Calculations on SrEuAg₂Cu₂Ge₄ (C222) with DFT-PBEsol yield an avg. distance from Eu to its 16 NNs of 3.314 angstrom.